We ran PBEsol on Si: the Si(001) surface with 1 N and 3 H added, structure 39aef1 and found that its net change in energy since the start is 0.61 eV.